Ba2SrCaTi4O12 in I4/mmm, tetragonal by LDA+U (remark: doubtful: it includes the strain energy of another functional's geometry) -> excess enthalpy over a mechanical mixture of P4/mmm BaSrTi2O6 and P4/mmm BaCaTi2O6 0.904 meV/atom